DFT results

compound & case & method & remark & ΔE_f(q = +1) with the Fermi energy at the VBM [eV] & formation energy ΔE_f with the Fermi level at the center of the bandgap [eV] \\
\hline
ferroelectric orthorhombic zirconium dioxide & Na interstitial defect, optimal growth conditions for doping, Na at -0.15 eV on a chemical-potential scale where the pure element is 0 & r2SCAN with HSE06 band edges & a lower state may be missing; not checked against measurements & -0.82 & 1.93 \\